First-principles data

formula & symmetry & method & remark & calculated lowest direct bandgap [eV] \\
\hline
monoclinic Pm3OSF5 & Pm & HSE06 hybrid DFT & 4f levels left out & 4.66 \\